the aqueous oxidation of the Si-Si bond of Si(SiH3)2F-SiH3 (a cluster model of silicon) by ClO⁻, 3 further explicit waters, etchant at 1 mol/L, an alternative to the lowest path found, multistep oxidation / r2SCAN-D4/SMD//B3LYP-D4 (remark: this method missed its lab check; rough, as a constrained structure stands in for a saddle; only the oxidant's O transfer was searched, and its Cl transfer may be much faster) / free energy of activation ΔG_act (25 °C, max. rise from reactants or any prior minimum): 41.0 kJ/mol
aqueous In(OH)2(H2O)-PH2 + OH⁻ reaction (In–P cleavage, InP cluster model), hydrolysis route, +1 explicit H2O, 1 M etchant / ωB97M-V/C-PCM//B3LYP-D4 (remark: this method missed its lab check; the metal has fewer neighbors than in many solids, so may react far more easily than its film; the metal may hold too few waters; with so few waters the barrier may be far off; ωB97M-V's barriers on metals are below measured ones) / free energy of activation ΔG_act (25 °C, max. rise from reactants or any prior minimum): 112.1 kJ/mol / log10 of the reaction rate per bond in 1/s from the Eyring equation at 25 °C with 1 M etchant: -6.8
the aqueous cleavage of the Al-N bond of Al(OH)2(H2O)-NH2 (a cluster model of AlN) by HF, 3 further explicit waters, etchant at 1 mol/L, a path on which the metal first binds the new group / r2SCAN-D4/SMD//B3LYP-D4 (remark: this method missed its lab check; the metal has fewer neighbors than in many solids, so may react far more easily than its film; the metal may hold too few waters; ωB97M-V's barriers on metals are below measured ones) / free energy of activation ΔG_act (25 °C, max. rise from reactants or any prior minimum): 33.3 kJ/mol / log10 of the reaction rate per bond in 1/s from the Eyring equation at 25 °C with 1 M etchant: 7.0
SiF3-CH2NH2 cluster (modelling a low-k film, as deposited or after a plasma) undergoing Si-C bond cleavage by OH⁻ in water, 3 extra explicit H2O, [etchant] = 1 M, associative pathway / DLPNO-CCSD(T)/CBS//B3LYP-D4 plus ωB97M-V/SMD solvation (remark: this method missed its lab check) / free energy of activation ΔG_act (25 °C, max. rise from reactants or any prior minimum): 114.2 kJ/mol / log10 of the reaction rate per bond in 1/s from the Eyring equation at 25 °C with 1 M etchant: -7.2
Si–C bond breaking by F⁻ in aqueous solution for SiF3–CH2Cl, a cluster model of an unexposed or plasma-treated low-k dielectric film, 3 extra explicit H2O, [etchant] = 1 M, associative pathway / ωB97M-V/SMD//B3LYP-D4 (remark: this method missed its lab check) / free energy of activation ΔG_act (25 °C, max. rise from reactants or any prior minimum): 114.3 kJ/mol / log10 of the reaction rate per bond in 1/s from the Eyring equation at 25 °C with 1 M etchant: -7.2 / log10 of the dilute-limit bimolecular TST rate constant per bond in M⁻¹ s⁻¹ at 25 °C: -2.4
Si–Ge bond cleavage in Si(OH)3-Ge(GeH3)3 (a cluster model of SiGe) by F⁻ in aqueous solution, 3 extra explicit H2O, [etchant] = 1 M, associative pathway / PBE0-D3(BJ)/SMD//B3LYP-D4 (remark: this method missed its lab check; ωB97M-V's barriers for Ge and SiGe are far above those from measured etch rates) / free energy of activation ΔG_act (25 °C, max. rise from reactants or any prior minimum): 45.5 kJ/mol / log10 of the reaction rate per bond in 1/s from the Eyring equation at 25 °C with 1 M etchant: 4.8
the aqueous cleavage of the Si-O bond of Si(CH3)(OH)2-OSiH3 (a cluster model of a low-k organosilicate) by H3PO4 with H3O⁺, 3 further explicit waters, etchant at 1 mol/L, its parts already together, associative path / ωB97M-V/C-PCM//B3LYP-D4 (remark: this method missed its lab check) / free energy of activation ΔG_act (25 °C, max. rise from reactants or any prior minimum): 95.2 kJ/mol / log10 of the Eyring rate constant per bond (s⁻¹) at 25 °C and 1 M preassociated etchant: -3.9
Ga–O bond cleavage in Ga(OH)2(H2O)-OGa(OH)2(H2O) (Ga2O3 cluster model) by acetic acid in aqueous solution, 3 extra explicit H2O, [etchant] = 1 M, incoming ligand coordinates to the metal first / ωB97M-V/SMD//B3LYP-D4 (remark: this method missed its lab check; the metal has fewer neighbors than in many solids, so may react far more easily than its film; the metal may hold too few waters; ωB97M-V's barriers on metals are below measured ones; forms with a further bridge, which can be much lower, were left out) / free energy of activation ΔG_act (25 °C, max. rise from reactants or any prior minimum): 54.4 kJ/mol / log10 of the reaction rate per bond in 1/s from the Eyring equation at 25 °C with 1 M etchant: 3.3